| Crystal | Symmetry | Case | Functional | E_f (close antisite pair) [eV] |
|---|---|---|---|---|
| CuPt7 | Fm-3m | Cu–Pt antisite pair, charge: 0 | DFT-r2SCAN | 0.64 |